Crystal	Case	Theory	Remark	Result
α-cristobalite SiO2(101) with 4.9 single silanols per nm²	reaction O-Ni(iPr-amd)* + H2 → O-NiH* + HiPr-amd (co-reactant's ligand exchange; following O-H* + Ni(iPr-amd)2 → O-Ni(iPr-amd)* + HiPr-amd; the grafted Ni is bonded to one O and one OH of the surface; iPr-amd = N,N'-diisopropylacetamidinato), 1.63 nm² cell	HSE06-D3(BJ)//r2SCAN+rVV10	r2SCAN+rVV10 missed its lab check on barriers; a spin crossing wasn't calculated; the reference surface isn't in its lowest form; the reference surface relaxed to a lower form; the saddle may be that of another motion	transition-state energy relative to the separated reactants 0.62 eV; reverse barrier height with respect to the products in their adsorbed state 1.08 eV; effective energy barrier including the desorption step (largest climb from any state to any later state) 1.60 eV
monoclinic HfO2	nearest-neighbor N_O–Cu_i pair, charge +1, spin 1/2, on the O site with 3 Hf at a mean 2.08 Å, about C1 symmetry, nucleus: Hf with 6 O at 2.05 to 2.23 Å and 1 N at 2.14 Å, 2.9 Å from the atom with the most spin	r2SCAN on HSE06 geometries	-	spin density integrated over the atom's Voronoi cell -0.004 electrons